1. Al4Gd4O11 (Pm): r²SCAN and PBEsol largest longitudinal component of the piezoelectric stress tensor in any direction 0.40 C/m², highest longitudinal piezoelectric charge constant d 1.5 pC/N, max. shear d coefficient 3.7 pC/N, abs(d_h) 1.5 pC/N, largest longitudinal piezoelectric voltage constant 6.6 mV m/N, maximum thickness-mode electromechanical coupling coefficient k_t² 0.2 %